First-principles data

Calculations on InAgO (Cmme) with r2SCAN meta-GGA yield an E_form of -0.38 eV/atom.

With MACE-MPA-0 (machine-learned potential), we obtain for LaAuTi₂O₆ (P4/mmm) an E_form of -2.73 eV/atom.

With PET-OMat-S (machine-learned potential), we obtain for CdPbSTe (R3m) an E_form of -0.40 eV/atom.

Calculations on YAgO₂ (P6₃/mmc) with WC yield an E_form of -2.45 eV/atom.

Calculations on a 2D form of TiSeTe with PW91 yield an E_form of -0.83 eV/atom.

Calculations on ScMnBC (P4mm) with MACE-MPA-0 (machine-learned potential) yield an E_form of -0.29 eV/atom.

With PBE+D3(BJ), we obtain for LiAg₂Bi (Fm3̄m) an E_form of -0.14 eV/atom.

With PET-OMat-S (machine-learned potential), we obtain for NaScZn₄As₄ (P2/m) an E_form of -0.47 eV/atom.

With DFT (PBE), we obtain for copper indium telluride (P4/mmm) (remark: doubtful: it includes the strain energy of another functional's geometry) an E_form of 0.01 eV/atom. When CuInTe2 (I-42d) is measured, the formation enthalpy is -107.1 kJ/mol.

With DFT-LDA, we obtain for Ge2AsF (Pmn21) an E_form of -0.71 eV/atom.

Calculations on PdNiGeSi (P4mm) with rSCAN (remark: doubtful: it includes the strain energy of another functional's geometry) yield an E_form of -0.26 eV/atom.

With rSCAN, we obtain for NiCu₃Al₃ (Cm) (remark: doubtful: it includes the strain energy of another functional's geometry) an E_form of -0.31 eV/atom.

With DFT-LDA, we obtain for PbCaHf₂O₆ (I4̄2m) (remark: doubtful: it includes the strain energy of another functional's geometry) an E_form of -3.24 eV/atom.

With DFT (PBE), we obtain for MgSnZn₂O₄ (P3m1) an E_form of -1.58 eV/atom.

With PET-OMat-S (machine-learned potential), we obtain for NbPt₃Se₈ (P2/m) (remark: doubtful: it includes the strain energy of another functional's geometry) an E_form of -0.41 eV/atom.

With MACE-MPA-0 (machine-learned potential), we obtain for FeCo₃ (Pm3̄m) an E_form of 0.03 eV/atom.